DFT results

r2SCAN+SOC gives V8Pd (space group I4/mmm) a density of states within about 0.2 eV of the Fermi level of 1.006 states/eV per atom.